DFT results

r2SCAN+rVV10 gives Y6GeTe3S2 [C2/m] a mean Bader effective charge QB of Y of 1.69 e, a mean Bader effective charge QB of Ge of -2.30 e, a mean Bader effective charge QB of Te of -1.44 e and a mean Bader effective charge QB of S of -1.74 e.

DFT-r2SCAN predicts that K3GdSi2O7 [P63/mcm] has a mean Bader effective charge QB of K of 0.86 e, a mean Bader effective charge QB of Gd of 2.22 e, a mean Bader effective charge QB of Si of 3.31 e and a mean Bader effective charge QB of O of -1.63 e.

DFT-r2SCAN predicts that CuPSn [P-6m2, no. 187] has a mean Bader effective charge QB of Cu of 0.12 e, a mean Bader effective charge QB of Sn of 0.70 e and a mean Bader effective charge QB of P of -0.82 e.

r2SCAN+rVV10 predicts that C12H9CoO4 [C2/c, no. 15] has a mean Bader effective charge QB of Co of 0.81 e, a mean Bader effective charge QB of H of 0.21 e, a mean Bader effective charge QB of C of 0.19 e and a mean Bader effective charge QB of O of -1.25 e.

r2SCAN+rVV10 gives AcFTe [P63/mmc, no. 194] a mean Bader effective charge QB of Ac of 2.14 e, a mean Bader effective charge QB of Te of -1.27 e and a mean Bader effective charge QB of F of -0.87 e.

DFT-r2SCAN predicts that BeF5Y [C2/c, no. 15] has a mean Bader effective charge QB of Y of 2.44 e, a mean Bader effective charge QB of Be of 1.79 e and a mean Bader effective charge QB of F of -0.84 e.

DFT-r2SCAN predicts that AgPd2O3 [P-3m1] has a mean Bader effective charge QB of Ag of 0.58 e, a mean Bader effective charge QB of Pd of 1.01 e and a mean Bader effective charge QB of O of -0.87 e.

DFT-r2SCAN gives LaRhZnIn3 [Pmma] a mean Bader effective charge QB of La of 1.39 e, a mean Bader effective charge QB of Rh of -1.08 e, a mean Bader effective charge QB of Zn of 0.08 e and a mean Bader effective charge QB of In of -0.13 e.

DFT-r2SCAN gives B4Fe3Sc [Cmcm, no. 63] a mean Bader effective charge QB of Sc of 1.60 e, a mean Bader effective charge QB of Fe of 0.11 e and a mean Bader effective charge QB of B of -0.48 e.

DFT-r2SCAN predicts that LaMgRh2 [P4/mmm, no. 123] has a mean Bader effective charge QB of La of 1.20 e, a mean Bader effective charge QB of Mg of 1.54 e and a mean Bader effective charge QB of Rh of -1.37 e.

DFT-r2SCAN gives FeNi5As [P4/mmm] a mean Bader effective charge QB of Fe of 0.57 e, a mean Bader effective charge QB of Ni of -0.06 e and a mean Bader effective charge QB of As of -0.26 e.

DFT-r2SCAN predicts that C7Cr2Sc5 [Cmmm, no. 65] has a mean Bader effective charge QB of Sc of 1.66 e, a mean Bader effective charge QB of Cr of 0.90 e and a mean Bader effective charge QB of C of -1.44 e.

DFT-r2SCAN predicts that MgRh2Sc [P4/mmm, no. 123] has a mean Bader effective charge QB of Sc of 1.56 e, a mean Bader effective charge QB of Mg of 1.58 e and a mean Bader effective charge QB of Rh of -1.57 e.

r2SCAN+U gives F6Fr2W [I4/mmm, no. 139] a mean Bader effective charge QB of Fr of 0.96 e, a mean Bader effective charge QB of W of 2.70 e and a mean Bader effective charge QB of F of -0.77 e.

DFT-r2SCAN gives La8CoRhPt2 [P2/m] a mean Bader effective charge QB of La of 1.06 e, a mean Bader effective charge QB of Co of -1.91 e, a mean Bader effective charge QB of Rh of -2.16 e and a mean Bader effective charge QB of Pt of -2.21 e.

DFT-r2SCAN gives GaHf4Ni15 [P4/mmm, no. 123] a mean Bader effective charge QB of Hf of 1.60 e, a mean Bader effective charge QB of Ni of -0.45 e and a mean Bader effective charge QB of Ga of 0.44 e.